Tl3AuSe2 [R-3c]
functional: r2SCAN+rVV10
volume: 31 Å³ per atom

tetragonal Mn2Co3NiSi2 [P4_2/mcm]
functional: r²SCAN
maximum on-site magnetic moment: 3.28 μB
μ_0M_s: 1.39 T
abs((N_↑ − N_↓)/(N_↑ + N_↓)) at EF: 67 %
min(E_non-FM) − EFM: 141 meV per magnetic atom

monoclinic Cu4Sc3Zr2S10 [Cm]
functional: the learned potential PET-MAD, at its own relaxed structure and not DFT's
MLIP-relaxed volume: 19.23 Å³ per atom
MLIP formation energy (MLIP-relaxed structures): -1.483 eV atom⁻¹
ΔE_MLIP vs. competing phases (all phases MLIP-relaxed): 52 meV/atom

tetragonal PtO2 [I4/m]
functional: HSE06+D3
total magnetic moment per atom: 0.0 μ_B/atom

CrO2F2 [Fmm2]
functional: r2SCAN+rVV10
ρ: 2.91 g/cc
energy relative to the most stable decomposition products: 102 meV/atom
atomisation energy per atom: 4.28 eV atom⁻¹

NiRhO(PO4) [C2/c]
functional: r2SCAN+U
total magnetic moment per atom: 0.0 μ_B/atom

orthorhombic CaFe2O4 [Pna2_1]
functional: r2SCAN+U
volume: 15 Å³ per atom

cubic AgPd3S4 [Pm-3n]
functional: r²SCAN
maximum on-site magnetic moment: 0.04 μB
μ_0M_s: 0.02 T
abs((N_↑ − N_↓)/(N_↑ + N_↓)) at EF: 16 %
min(E_non-FM) − EFM: 1.2 meV per magnetic atom

monoclinic Ag2CaZrO4 [C2/m]
functional: GGA-PBE
volume: 16 Å³ per atom

monoclinic Cs2MnP2O7 [Cm]
functional: r2SCAN+U
maximum on-site magnetic moment: 4.18 μB
μ_0M_s: 0.00 T
min(E_non-FM) − EFM: -3 meV per magnetic atom

rhombohedral Ca4MnSe5 [R-3m]
functional: r2SCAN+rVV10
ρ: 4.13 g/cc
energy relative to the most stable decomposition products: 28 meV/atom
atomisation energy per atom: 4.61 eV atom⁻¹

cubic Co2GeO4 [Fd-3m]
functional: r2SCAN+U+rVV10
ΔHf: -1.6 eV atom⁻¹

Na2Hg2Te3 [I213]
functional: HSE06+D3
ΔHf: -0.4 eV atom⁻¹

tetragonal GeO2 [P4_12_12]
functional: r2SCAN+rVV10
ρ: 4.14 g/cc
energy relative to the most stable decomposition products: 123 meV/atom
atomisation energy per atom: 5.03 eV atom⁻¹
lab value: GeO2 (tetragonal, P42/mnm): cohesive energy 4.9919 eV per atom (0 K); GeO2 (α): density 6.239 g/cm³

orthorhombic ordered CsIn0.5Al0.5H3 [Cmcm]
functional: r²SCAN
total magnetic moment per atom: 0.0 μ_B/atom

monoclinic Ca6YIr2 [C2/c]
functional: r²SCAN
Ir Bader charge: -3.23 e

AgGaSiS4 [I222]
functional: HSEsol
calculated energy band gap: 3.1 eV

orthorhombic K2NaScBi2 [Ibam]
functional: HSE
calculated min. direct gap: 1.52 eV

tetragonal Ba3Al2O5Cl2 [I4/mmm]
functional: r²SCAN
ΔHf: -3.0 eV atom⁻¹

triclinic K3TaSe6 [P1]
functional: r²SCAN
ρ: 3.93 g/cc
energy relative to the most stable decomposition products: 30 meV/atom
atomisation energy per atom: 3.59 eV atom⁻¹

cubic Li2HgSn [F-43m]
functional: r²SCAN
total magnetic moment per atom: 0.0 μ_B/atom

triclinic LiTiOF3 [P1]
functional: r²SCAN
ΔHf: -3.4 eV atom⁻¹

AlGeSbO6 [P312]
functional: r²SCAN
ΔHf: -2.0 eV atom⁻¹

LuHf2TaO8 [P1]
functional: r²SCAN
ρ: 10.40 g/cc
atomisation energy per atom: 7.59 eV atom⁻¹